Computed values

At the PBEsol level, CuGa4MnS8 (space group No. 1) shows a mass per unit volume of 3.89 g/cm^3 and an electronic density of states at the Fermi level N(EF) of 0.28 per eV per atom.

At the r2SCAN level, Cs3NF6 (space group P-1) shows a volume per atom of 23 Å3/atom.